With PBEsol, we obtain for Zr₂Mo₂CN (space group P2/m) a longitudinal speed of sound in a polycrystal of 6.684 km/s, a transverse speed of sound in a polycrystal of 3.668 km/s and an elastic Debye temperature of 505.8 K.

With PET-MAD-S 1.6 (machine-learned potential), we obtain for delafossite CuInO2 (space group R-3m) (+3.6% shear strain between [11-20] and [1-100]) an energy relative to the unstrained cell of 2.682 meV/atom and a shear stress of 1.776 GPa.